{"compound": "F⁻ attack on a Si(OH)F2-OSiH3 cluster representing SiO2 with Si–O bond rupture in aqueous medium", "system": "associative attack at 1 molar etchant, with 3 more water molecules included explicitly", "method": "DLPNO-CCSD(T)/CBS//B3LYP-D4 plus ωB97M-V/SMD solvation", "remark": "this method missed its lab check", "Gibbs energy of the fourth transition state relative to the separated reactants (Si-O breaks, 25 °C) [kJ/mol]": 44.4, "Gibbs energy of the product complex relative to the separated reactants (25 °C) [kJ/mol]": -3.1}
{"compound": "the gas-phase dissociation CHF2I → CHFI + F", "method": "B2GP-PLYP-D3(BJ)//ωB97X-D3(BJ)", "remark": "not checked against measurements", "bond dissociation energy at 0 K [eV]": 4.87}
{"compound": "CHCHCHCHC on the (110) surface of tungsten", "method": "rev-vdW-DF2", "remark": "this method missed its lab check", "formation energy (against CH4(g) and H2(g)) [eV]": 2.93}
{"compound": "aluminum nitride", "system": "N monovacancy, net spin moment: 0 μB for charge +3, 1 μB for charge +2", "method": "HISS", "remark": "such values missed their lab check", "vertical emission energy if radiative (electron capture at charge +3) [eV]": 3.97, "vertical photoionization energy (electron release from charge +2) [eV]": 6.51, "vertical emission energy if radiative (hole capture at charge +2) [eV]": 0.11, "vertical photoionization energy (hole release from charge +3) [eV]": 2.64}